* RuSi [Pm-3m, #221], strained along the (111) plane normal, no lateral cell relaxation: r²SCAN distance between the Ru-Si neighbours that the load stretches most (at 0% tensile strain) 2.523 Å, distance between the Ru-Si neighbours that the load stretches most (at 1.2% tensile strain) 2.553 Å, distance between the Ru-Si neighbours that the load stretches most (at 3% tensile strain) 2.599 Å, distance between the Ru-Si neighbours that the load stretches most (at 6% tensile strain) 2.674 Å